Formula	System	Theory	Mean distance between bonded iron and carbon atoms [Å]	Closest intermolecular C···H contact [Å]	Closest intermolecular H···H contact [Å]	Closest intermolecular Si···H contact [Å]
solid Fe(C8H13SeSi)(C5H5) (C8H13SeSi has SMILES C[Si](C)(C)[Se]c1ccc[cH-]1)	molecular solid, space group: Pnma, formula units per primitive cell: 4	rev-vdW-DF2	2.035	2.65	2.33	3.39